First-principles data

* hydroxylated α-Al2O3(1-102), with 4.1 terminal OH and 4.1 bridging OH per nm², after adsorbing 4.9 HCl per nm², surface unit cell of 1.22 nm²: rev-vdW-DF2//r2SCAN+rVV10 (remark: the starting surface has a lower form) vacuum level shift relative to the unmodified surface, referenced to the electrostatic potential deep in the slab 1.35 eV